Crystal, Symmetry, Theory, Remark, Calculated onset above band gap [eV], Onset of direct absorption at 10 per μm [eV], Direct absorption at 589 nm [per μm], Efficiency of an ideal solar cell 0.5 μm thick by direct absorption [%]
NaTl3Pa2Te6, C2/m, r2SCAN+rVV10 shifted to the HSE06 gap, -, 0.35, 2.88, 1.4, 19.6
BaSc2S4, Pnma, r2SCAN shifted to the HSE06 gap, -, 0.63, 3.42, 0.00, 6.0
CsSm2Ag3Te5, Cmcm, r2SCAN+rVV10 shifted to the HSE06 gap, 4f levels left out, 0.48, 2.45, 2.7, 16.6
Tl3Ca2UTe6, C2/m, r2SCAN+rVV10 shifted to the HSE06 gap, -, 0.41, 1.28, 17, 14.2
Rb3Se2S, P-62m, r2SCAN+rVV10 shifted to the HSE06 gap, -, 1.98, 4.59, 0.00, 6.4
BaAgCuS2, Cmme, r2SCAN shifted to the HSE06 gap, -, 0.52, 3.11, 0.00, 9.4
ScSi4B18C, C2/m, r2SCAN shifted to the HSE06 gap, -, 0.28, 2.42, 6.5, 20.6
Ga5As2PS3, Pmm2, r2SCAN shifted to the HSE06 gap, -, 0.29, 3.21, 0.32, 15.5
RbK3Cd2Pb2, Pm, r2SCAN shifted to the HSE06 gap, -, 0.28, 1.37, 79, 3.2
Sn4OS3, Pmn21, r2SCAN+rVV10 shifted to the HSE06 gap, -, 0.73, 1.93, 16, 13.7
Tl2CdSnO6, R3, r2SCAN shifted to the HSE06 gap, -, 0.48, 2.54, 4.5, 22.1
K2TbScTe4, P2/m, r2SCAN+rVV10 shifted to the HSE06 gap, 4f levels left out, 0.62, 2.52, 0.32, 13.7
SrAs, Immm, r2SCAN+rVV10 shifted to the HSE06 gap, -, 0.91, 2.48, 5.0, 4.5
BaMoON2, C2221, r2SCAN shifted to the HSE06 gap, -, 0.23, 2.71, 1.1, 18.9
In(O2)F4, C2/m, r2SCAN+rVV10 shifted to the HSE06 gap, -, 0.17, 2.56, 0.00, 11.5
Ca2CuScO3Se, P4/nmm, r2SCAN shifted to the HSE06 gap, -, 0.05, 3.88, 0.00, 9.1